Simulation summary

[DFT-LDA] orthorhombic HfO2 (Pbcn, nonpolar) doped with 3.12 cation% Y and 1.56 anion% F, zero stress, one Hf31YO63F special quasirandom structure (SQS) (remark: not checked against measurements): smallest pseudocubic lattice constant = 4.899 angstrom, median of the three pseudocubic lattice parameters = 5.154 angstrom, max(a_pc, b_pc, c_pc) = 5.638 angstrom
[one-shot HSE06 on r²SCAN+rVV10 orbitals and geometries] unsupported (110) nanosheet comprising 8 cationic layers of orthorhombic Pca21-HfO2, polar c axis, coverage of 3 H2O per 36 Å² on each face (remark: this method missed its lab check; sensitive to the arrangement of H; the k-mesh can miss a band edge): ionisation energy from the bulk band edge (mean of both faces) = 6.56 eV
[r²SCAN + Landauer transport] Σ3 (110) twist grain boundary in bcc V (remark: this method missed its lab check; may be that of a magnetically ordered state, which other functionals don't give; its magnetic state is unsure; may not be converged): resistance-area product = 1.99 fΩ m², average reflection probability R = 60.6 %, ballistic Landauer conductance per unit area = 0.3041 ×10¹⁵ S/m²
[r2SCAN meta-GGA] defect complex of an indium vacancy and an added hydrogen atom near the a-HfO2/a-In3GaZn2O8 heterointerface, at a depth of 3.2 Å in amorphous In3GaZn2O8 from interface 1 (remark: one site in one model; not checked against measurements): passivation energy with respect to molecular H2 for E_F at midgap of amorphous In3GaZn2O8 (exothermic < 0) = -2.27 eV
[HSE06 hybrid DFT] MgO (space group Fm-3m), Ga on Mg's site next to a vacancy of Mg, in the lowest form on its migration path (remark: a rival form or path lies close; not checked against measurements): relaxation volume for q = -1, E_F at the VBM = 1.7 Å^3, charge-state -1 relaxation volume, Fermi level pinned to the conduction band edge = -8.6 Å^3
[ωB97M-V//r²SCAN+rVV10] LaCl3(10-10), reaction La(PMe3)2* + 3 Cl* → La vacancy + LaCl3(PMe3)2(g) at a top La atom (originally bonded to 8 Cl), 1.96 nm² cell (remark: not checked against measurements; a state may be metastable): desorption energy (E_des) of the etch product = 4.34 eV
[rev-vdW-DF2//r²SCAN+rVV10] Ge(001)-(2×1)-H surface, neutral C atom on Ge's site, in-plane supercell area 1.28 nm² (remark: r2SCAN+rVV10 missed its lab check): E_seg, 9th → 6th layer (negative if favorable) = -0.03 eV
[ωB97M-V/SMD//B3LYP-D4] the third transition state in the aqueous cleavage of the Si-O bond of SiF3-OSi(OH)3 (a cluster model of SiO2) by HF with H3PO4, 3 further explicit waters, etchant at 1 mol/L, its parts already together, associative path; at this point: H transfer: Wiberg bond index (WBI) for the Si-O bond to the departing group = 0.44, intrinsic atomic orbital (IAO) charge on the Si center = 2.00 e, IAO charge q(O) of the leaving atom = -0.89 e
[r²SCAN+rVV10] amorphous Al2O3 surface with an OH density of 7.2 nm⁻², reaction O-H* + MoO2Cl2 → O-MoO2Cl* + HCl at a full inhibitor layer of hexanethiol (bound by HexSH + OH* → C6H13S* + H2O; 4.5 per nm²), less one molecule per cell,, in-plane cell area 1.11 nm² (remark: not checked against measurements; from a constrained structure, not a true saddle; one patch of a glass that a learned potential made; the slab has a lower form): transition-state level, with the zero of energy at the separated reactants = 0.32 eV, activation energy from the adsorbed state = 0.87 eV
[ωB97M-V/SMD//B3LYP-D4] HF2⁻ attack on cluster-modeled low-k organosilicate (Si(CH3)(OH)2-OSi(OH)3) in water with Si-O bond rupture, 3 additional explicit water molecules, 1 M etchant, associative mechanism (remark: this method missed its lab check; in ωB97M-V/SMD it lies below a neighboring minimum, so is no barrier from that side): ΔG of TS2 vs. separated reactants (H transfer, 25 °C) = 41.8 kJ mol⁻¹
[RPBE on r²SCAN+rVV10 geometries] SrRuO3/t-PbTiO3 (P4mm)/SrRuO3 (001) junction with SrO-terminated electrodes at zero bias (short circuit), 13 cation planes thick, ending in TiO2, cubic perovskite SrRuO3 strained to fit the film, abrupt single-domain model, polarity named as it started (remark: the same calculation in HSE06 missed its lab check; the film lost most of its polarization as it relaxed; sensitive to spin): E_C − E_F at the interface that the polarisation points away from = 0.81 eV, electron injection barrier at the electrode to which the polarization points = 0.33 eV, p-type Schottky barrier with polarisation pointing away from the interface = 0.79 eV, φ_Bp at the interface where P points from the film into the electrode = 1.28 eV
[r²SCAN+rVV10] Gd in place of Hf at the 180° domain wall on (010) in polar orthorhombic (Pca21) HfO2, with the tetragonal pattern reversed and the polar layers in register, which is locally Pbca, charge -1, defect at (0, 0, 0) of the non-polar parent's cell, one defect per 53 Å² of wall, wall moving with oxygen staying in its cation tetrahedron (remark: not checked against measurements): E_b of the pristine domain wall (same wall area) = 2.124 eV
[B2GP-PLYP-D3(BJ)//ωB97X-D3(BJ)] gas-phase ion-pair formation e⁻ + AlCl2(dmp) → AlCl2⁻ + dmp⁺ (rearranged) + e⁻, dmp: 3-dimethylaminopropyl (remark: not checked against measurements): thermochemical onset at 0 K = 7.42 eV
[rev-vdW-DF2] reaction Cu(acac)2* → Cu(acac)* + acac* on Al-terminated θ-CuAl2(001) precovered with 3.8 CH3 per nm², 1.83 nm² cell, acac: acetylacetonate (remark: this method missed its lab check on clean surfaces' barriers; the barrier may be far too high, as the path may not begin at the reactant's lowest pose; the surface itself rearranges; the layer rearranges into a higher form than its reference, and a lower one may exist; the search may have missed a lower arrangement of the layer; an earlier saddle may be higher): transition-state energy referenced to the vapour-phase reactant = -4.00 eV
[r2SCAN meta-GGA] bcc Mo(110) / L12 Al3Lu(111) junction, stacking listed from the bottom, 18:4 coincidence supercell, up to 2.3% strain, close-packed rows aligned (remark: an idealized interface): lower molybdenum net Bader charge per unit area = -4.1 e/nm², Bader-partitioned net charge per unit area of the upper Al3Lu = 4.1 e/nm²
[PBEsol + defect scattering theory] Os2Al3 (space group #139) (remark: not checked against measurements): Δρ_0 per at.% excess Os, Os_Al(2a) antisite-compensated, dilute limit = 61.2 μΩ-cm